First-principles data

Crystal	Symmetry	System	Theory	Remark	Result
α-Al2O3	#167	Ga_Al–Mg_Al complex, charge 0, spin 1/2, about C1 symmetry, nucleus: O with 3 Al at 1.86 to 1.95 Å and 1 Ga at 2.08 Å, 2.54 Å from the atom with the most spin	r2SCAN on HSE06 geometries	-	eQV_zz/h at the ¹⁷O nucleus 2.44 MHz; ∫(ρ↑ − ρ↓) dV over the atom's Voronoi cell 0.055 electrons
HfSiO4	I41/amd	P on Si's site next to Ti on Hf's site, charge -2, spin 1/2, about C1 symmetry, nucleus: O with 1 Si at 1.62 Å, 1 Ti at 2.11 Å and 1 Hf at 2.21 Å, 2.11 Å from the atom with the most spin	DD-PBE0 on HSE06 geometries	the sign means little, as η is near 1	eQV_zz/h at the ¹⁷O nucleus 2.78 MHz
monoclinic ZrO2	-	Nb_Zr–H_i complex, charge +1, spin 1/2, about C1 symmetry, nucleus: O with 1 Nb at 2.08 Å and 3 Zr at 2.17 to 2.27 Å, 2.08 Å from the atom with the most spin	r2SCAN on HSE06 geometries	-	eQV_zz/h at the ¹⁷O nucleus -1.38 MHz; ∫(ρ↑ − ρ↓) dV over the atom's Voronoi cell 0.050 electrons
MgO	Fm-3m	Ag on Mg's site, charge 0, spin 1/2, about D4h symmetry, nucleus: O with 5 Mg at 2.09 to 2.13 Å and 1 Ag at 2.14 Å, 2.14 Å from the atom with the most spin, mean of 2 alike	r2SCAN on HSE06 geometries	-	eQV_zz/h at the ¹⁷O nucleus -3.90 MHz; ∫(ρ↑ − ρ↓) dV over the atom's Voronoi cell 0.158 electrons
A-type La2O3	-	Ti_La, charge +2, spin 1/2, about Cs symmetry, nucleus: O with 4 La at 2.37 to 2.44 Å, 2.96 Å from the atom with the most spin, mean of 2 alike	r2SCAN on HSE06 geometries	-	eQV_zz/h at the ¹⁷O nucleus -0.71 MHz; ∫(ρ↑ − ρ↓) dV over the atom's Voronoi cell 0.028 electrons
monoclinic HfO2	-	C_O–Sn_Hf complex, charge +1, spin 1/2, on the O site with 3 Hf at a mean 2.08 Å, about C1 symmetry, nucleus: O with 1 C at 1.41 Å and 2 Hf at 2.13 to 2.22 Å, 1.41 Å from the atom with the most spin	DD-PBE0 on HSE06 geometries	this charge is never the stable one; the sign means little, as η is near 1	eQV_zz/h at the ¹⁷O nucleus -7.95 MHz
tetragonal GeO2	-	vanadium on the Ge site, charge -1, spin 1, about D2h symmetry, nucleus: O with 2 Ge at 1.84 to 1.85 Å and 1 V at 1.97 Å, 1.97 Å from the atom with the most spin, mean of 4 alike	r2SCAN on HSE06 geometries	the sign means little, as η is near 1	eQV_zz/h at the ¹⁷O nucleus -6.08 MHz
HfZrO4	#7	Al_Zr–N_O complex, polar orthorhombic phase, Hf and Zr in alternate (001) planes, charge -1, spin 1/2, on the O site with 1 Hf and 2 Zr at a mean 2.11 Å, about C1 symmetry, nucleus: O with 2 Zr at 2.02 to 2.20 Å and 1 Hf at 2.12 Å, 2.7 Å from the atom with the most spin	r2SCAN on HSE06 geometries	-	eQV_zz/h at the ¹⁷O nucleus 1.37 MHz; ∫(ρ↑ − ρ↓) dV over the atom's Voronoi cell 0.046 electrons
α-quartz SiO2	P3221	Ge on Si's site next to interstitial Na, charge 0, spin 1/2, about C1 symmetry, nucleus: O with 1 Si at 1.59 Å and 1 Ge at 1.82 Å, 1.82 Å from the atom with the most spin	r2SCAN on HSE06 geometries	this charge is never the stable one; the sign means little, as η is near 1	eQV_zz/h at the ¹⁷O nucleus -4.26 MHz
cubic Y2O3	#206	Hf_Y–V_O complex, charge 0, spin 1/2, on the Y site with 6 O at a mean 2.28 Å, about C1 symmetry, nucleus: O with 4 Y at 2.23 to 2.26 Å, 2.24 Å from the atom with the most spin	r2SCAN on HSE06 geometries	-	eQV_zz/h at the ¹⁷O nucleus -0.78 MHz; ∫(ρ↑ − ρ↓) dV over the atom's Voronoi cell 0.055 electrons
rutile TiO2	-	Pd_Ti, charge +1, spin 1/2, about C1 symmetry, nucleus: O with 1 Pd at 1.94 Å and 2 Ti at 2.16 to 2.19 Å, with the most spin	r2SCAN on HSE06 geometries	a lower, rearranged state exists	eQV_zz/h at the ¹⁷O nucleus -6.14 MHz; ∫(ρ↑ − ρ↓) dV over the atom's Voronoi cell 0.629 electrons
wurtzite ZnO	P63mc	Li on Zn's site next to N on O's site, charge -1, spin 1/2, about C3v symmetry, nucleus: O with 4 Zn at 1.96 to 2.02 Å, 3.07 Å from the atom with the most spin, mean of 3 alike	r2SCAN on HSE06 geometries	-	eQV_zz/h at the ¹⁷O nucleus 0.38 MHz; ∫(ρ↑ − ρ↓) dV over the atom's Voronoi cell 0.025 electrons
beta-Ga2O3	-	Ag_Ga, charge +1, spin 1/2, on the Ga site with 6 O at a mean 2.00 Å, about C1 symmetry, nucleus: O with 2 Ga at 1.87 to 2.00 Å and 1 Ag at 2.00 Å, 3.23 Å from the atom with the most spin	DD-PBE0 on HSE06 geometries	the sign means little, as η is near 1	eQV_zz/h at the ¹⁷O nucleus 8.39 MHz